Simulation summary

1. nine-layer rhombohedral RuBaO₃, Co_Ru defect (site 1 of 2), doped with 11.1% cobalt: DFT-r2SCAN lattice parameter a 5.740 Å, length of lattice vector c 21.45 Å, average bond length at the dopant site (6 nearest neighbors) 1.910 Å, volumetric strain based on volume per atom -0.883 %
2. wurtzite ZnTe, Hg_Zn defect, 1-in-18 replacement: DFT-r2SCAN lattice parameter a 4.330 Å, length of lattice vector c 7.128 Å, average bond length at the dopant site (4 nearest neighbors) 2.806 Å, volumetric strain based on volume per atom 1.222 %
3. In₂AgMnTe₄ (space group I4̄2m), Re_Mn defect, 1-in-4 replacement: DFT-r2SCAN lattice parameter a 6.569 Å, length of lattice vector c 12.84 Å, average bond length at the dopant site (4 nearest neighbors) 2.540 Å, volumetric strain based on volume per atom -0.198 %
4. MnS2O6F2 (space group P-3): r2SCAN+rVV10 lattice parameter a 5.099 Å, length of lattice vector c 6.667 Å
5. SnAu₂Sr₃ (space group P4/mmm): DFT-PBEsol lattice parameter a 3.788 Å, length of lattice vector c 11.75 Å, density ρ 7.637 g/cc, average nearest-neighbour interatomic distance 3.293 Å, minimum nearest-neighbour distance 3.266 Å
6. IrBaGe (space group P4/nmm), As_Ge defect, 1-in-16 replacement: DFT-r2SCAN lattice parameter a 4.191 Å, length of lattice vector c 10.03 Å, average bond length at the dopant site (4 nearest neighbors) 2.450 Å, volumetric strain based on volume per atom -0.393 %
7. WPt2, (010) film, about 8 Å thick: DFT-PBEsol lattice parameter a 2.759 Å, unit cell dimension b 8.261 Å, average nearest-neighbour interatomic distance 2.687 Å, vertical distance between the top and bottom atoms 5.856 Å
8. TaTiFe (space group Imma): DFT-r2SCAN lattice parameter a 5.209 Å, unit cell dimension b 4.971 Å, length of lattice vector c 6.966 Å, density ρ 10.48 g/cc, average nearest-neighbour interatomic distance 2.621 Å, average distance from Ti to its 6 nearest neighbors 2.538 Å
9. Pd₂LaCaP₂ (space group C2/m): DFT-r2SCAN lattice parameter a 7.239 Å, unit cell dimension b 4.169 Å, length of lattice vector c 8.135 Å, density ρ 6.138 g/cc, average nearest-neighbour interatomic distance 2.649 Å, average distance from Ca to its 12 nearest neighbors 3.136 Å
10. SnNiCuAg (space group P2₁/m): DFT-r2SCAN lattice parameter a 5.347 Å, unit cell dimension b 4.345 Å, length of lattice vector c 5.530 Å
11. CsCl-type FeCo, Ti_Co defect, 1-in-16 replacement: DFT-PBEsol (remark: doubtful) lattice parameter a 2.808 Å, average bond length at the dopant site (8 nearest neighbors) 2.459 Å, volumetric strain based on volume per atom 0.682 %
12. MnPdNi4 (space group P4mm): DFT-r2SCAN lattice parameter a 2.655 Å, length of lattice vector c 10.16 Å, density ρ 9.186 g/cc, average nearest-neighbour interatomic distance 2.481 Å, average distance from Mn to its 12 nearest neighbors 2.634 Å